{"compound": "a free-standing (111) film of 8 cation layers cut from polar orthorhombic (Pca21) Hf0.5Zr0.5O2", "system": "polar axis c, Hf and Zr in alternate planes, bare", "method": "r2SCAN+rVV10", "remark": "not checked against measurements; includes the effect of the field from its faces' net charge", "excess stress per face along the cell's 7.14 Å edge (positive if tensile) [N/m]": 2.14, "excess stress per face perpendicular to the cell's 7.14 Å edge (positive if tensile) [N/m]": 2.51, "magnitude of the shear excess stress per face along the cell's 7.14 Å edge [N/m]": 0.31}